Calculated properties

MS1 run on NiCo₂Te₆ [P3̄1m, no. 162], two-dimensional structure, number of layers: 2 finished: E_vac − E_F = 4.84 eV
HSE06 run on Ca2Pd2Au3 [C2/m], (001) surface, 19.2 Å film finished: E_vac − E_F = 4.18 eV
PBEsol run on Zn₂Cu₇, (101̄0)-oriented slab, ~12 Å thick, outermost Cu replaced by Au finished: E_vac − E_F = 4.95 eV
BEEF-vdW run on ZnAgZr₄ [P4/mmm, no. 123], (110)-oriented surface, d_slab = 9.2 Å finished: E_vac − E_F = 4.15 eV
LDA run on Sn₄MoS₁₀ [C2/m, no. 12], two-dimensional structure, 1 layer thick (remark: doubtful: the cells may differ in a second way, such as a distortion that only some of them made, so their differences needn't come from the stated change) finished: E_vac − E_F = 6.21 eV
HSE06 run on GaCuMn [P6̄m2, no. 187], (112̄0)-oriented surface, d_slab = 8.1 Å (remark: doubtful) finished: E_vac − E_F = 4.53 eV
r2SCAN+SOC run on NbTaHf₂Ge₂ [Immm, no. 71], (001)-oriented surface, d_slab = 14.7 Å finished: E_vac − E_F = 3.19 eV
HSE06 run on Al₃TaTi₂ [Cmmm, no. 65], (010)-oriented surface, d_slab = 11.9 Å finished: E_vac − E_F = 3.99 eV
TM run on Al₄Co₂Ir [R3̄m, no. 166], (0001)-oriented surface, d_slab = 19.4 Å finished: E_vac − E_F = 4.57 eV
LDA run on BaRu2As2, (101) film, about 8 Å thick (on the ordered crystal's own axes), with Sb for the outermost As finished: E_vac − E_F = 4.62 eV
vdW-DF-cx run on MoWZrN₂ [Cc, no. 9], (010)-oriented surface, d_slab = 10.4 Å finished: E_vac − E_F = 3.49 eV
PBEsol run on TaPt [Pmma], (001) surface, 9.9 Å film finished: E_vac − E_F = 4.23 eV